Calculated properties

MgZn3O4 (space group Cm) by r2SCAN => E_f -1.93 eV atom⁻¹
AcGaN (space group #129) by r2SCAN+rVV10 => density 8.65 g/cm³, energy above the convex hull of competing phases 139 meV atom⁻¹, crystal binding energy relative to isolated atoms 4.84 eV atom⁻¹, DOS at the Fermi level 0.27 per eV per atom
Ca5Rh2 (space group C2/c), (111) surface by r2SCAN => vacuum work function 2.66 eV
MnP-type platinum monogermanide (space group #62) by the Boltzmann equation for a metal (on r2SCAN's electron-phonon coupling, with PBEsol's spin-orbit correction) => electronic mean free path ℓ at T = 300 K from r²SCAN, with any spin–orbit coupling correction included 7.5 nm, phonon-limited electrical resistivity at 300 K 27.54 uOhm cm, electrical resistivity of a square nanowire 8 nm wide at 300 K (r2SCAN, with any SOC correction) 42.7 uOhm cm, electron transport relaxation time τtr at 300 K (Drude model, r2SCAN, incl. any SOC correction) 9.8 fs, ratio of worst-direction to best-direction resistivity in r2SCAN, after any SOC correction 1.35, minimum over directions of the phonon-limited resistivity ρ at 300 K (r2SCAN, with SOC correction if any) 23.30 uOhm cm
ZrTi3Sn4O12 (space group I4mm) by HSE06 => E_f -2.35 eV atom⁻¹
Sc₃Te₂S₂ (space group #12) by r2SCAN => volume 23.8 Å^3/atom
Pd₄Pt₄Sn (space group #139) by r2SCAN+rVV10 => net spin moment 0.00 μB per atom
HfV₂O₆ (space group #136) by r2SCAN+U => E_f -2.89 eV atom⁻¹
NiRhGe (space group #62) by r2SCAN+rVV10 => middle principal plasma frequency normalised by the highest 0.85, solar absorptance αs (flat surface) 46 %, luminous transmittance in daylight (10 nm film) 26 %, Q_LSP (−ε′/ε″) at 633 nm 0.00, reflectance (633 nm) 53 %, polarization contrast in reflectance at 633 nm 1 points
Ba₂Ge₃O₈ (space group #14) by r2SCAN0 => net spin moment 0.00 μB per atom
RhTi₃S₆ (space group #148) by r2SCAN => incompressibility 87 GPa
ZnCrO4 (space group Cmcm) by r2SCAN+rVV10 => volume 11.7 Å^3/atom